In the lab, CdSe (F-43m) shows a band gap of 1.7 eV (sphalerite, 300 K, direct). According to DFT-HSE06, zinc-blende CdSe (F-43m) has a calculated band gap of 1.5 eV. At the DFT-r2SCAN level, Sr2FeMoO6 (I4/m, tetragonal) shows a formation energy of -2.6 eV per atom.